DFT results

With r²SCAN, we obtain for hexagonal CaCu₅ (space group P6/mmm, No. 191) (fixed SrCu₅ cell) a DOS near E_F (about ±0.2 eV) of 0.381 states/eV per atom.
With RPBE+SOC, we obtain for WC-type niobium nitride (space group P-6m2, No. 187) a DOS near E_F (about ±0.2 eV) of 0.110 states/eV per atom.
Calculations on hexagonal vanadium diboride (at p = 10 GPa) with GGA-PBE yield a DOS near E_F (about ±0.2 eV) of 0.375 states/eV per atom and an average electron speed at the Fermi level of 5.243 10⁵ m/s.
With GGA-PBE, we obtain for palladium (strained +1.12% in shear between [110] and [001]) a DOS near E_F (about ±0.2 eV) of 2.102 states/eV per atom, an average electron speed at the Fermi level of 2.937 10⁵ m/s, an isotropically averaged Drude plasma energy of 7.447 eV and a direction-averaged ρλ of 4.111 10⁻¹⁶ Ω m². Experimentally, unstrained Pd (Fm-3m) has a plasma energy of 6.5 eV (crystalline, Drude fit).